formula	system	method	remark	result
α-cristobalite SiO2(101) with a single-silanol density of 4.9 nm⁻²	reaction O-TaCl4* + H2 → O-TaHCl3* + HCl (co-reactant's ligand exchange; following O-H* + TaCl5 → O-TaCl4* + HCl; the grafted Ta is bonded to one O and one OH of the surface), 1.63 nm² cell	transition-state theory on HSE06-D3(BJ)//r2SCAN+rVV10	r2SCAN+rVV10 missed its lab check on barriers; the products lie above the transition state	log10 of the rate of crossing the barrier in s⁻¹ (from the gas at 1 Torr, per free site, 100 °C) -10.7; log10 of the rate of crossing the barrier in s⁻¹ (from the gas at 1 Torr, per free site, 200 °C) -7.4; log10 of the rate of crossing the barrier in s⁻¹ (from the gas at 1 Torr, per free site, 300 °C) -5.3; log10 of the rate of crossing the barrier in s⁻¹ (from the gas at 1 Torr, per free site, 400 °C) -3.8
hydrogen-covered germanium (001) 2×1 surface	reaction AsH3(g) + H* → AsH2* + H2(g) (exchange with a surface group; the two bonds swap partners) at a surface Ge atom, 2.56 nm² cell	transition-state theory on rev-vdW-DF2//r2SCAN+rVV10	not checked against measurements	log10 of the rate of crossing the barrier in s⁻¹ (from the gas at 1 Torr, per free site, 300 °C) -9.7; log10 of the rate of crossing the barrier in s⁻¹ (from the gas at 1 Torr, per free site, 400 °C) -7.7; log10 of the rate of crossing the barrier in s⁻¹ (from the gas at 1 Torr, per free site, 500 °C) -6.3; log10 of the rate constant of crossing the barrier in s⁻¹ (from the adsorbed state, 300 °C) -1.3